Computed values

Task: estimate the PET-OMat-S (machine-learned potential) result for Pd4Ni5 (I4/mmm).
Answer: ΔH_f 0.02 eV atom⁻¹

Q: What does LDA give for Sc2MnRh3 (Cmmm, #65) (remark: doubtful: it includes the strain energy of another functional's geometry)?
A: The ΔH_f is -0.68 eV atom⁻¹.

Q: What does LDA give for Sb6Se6Te2S (Cm) (remark: doubtful: it includes the strain energy of another functional's geometry)?
A: The ΔH_f is -0.24 eV atom⁻¹.

Q: What does PBEsol give for Ba3SrCa2 (P4/mmm, #123)?
A: The ΔH_f is 0.02 eV atom⁻¹.